Calculated properties

| formula | case | method | remark | shortest Ga-N bond distance [Å] | largest bond length d(Ga–N) [Å] | Ga–Cl bond length [Å] |
|---|---|---|---|---|---|---|
| (0001)-oriented GaN with three-quarters of a monolayer of chlorine atoms, referenced to the topmost gallium layer | surface Ga atom (bonded to 3 N and Cl; 2.1 Å below the surface's top heavy atom; one of 12 alike) | r2SCAN+rVV10 | the slab has an unscreened polarization field | 1.94 | 1.96 | 2.29 |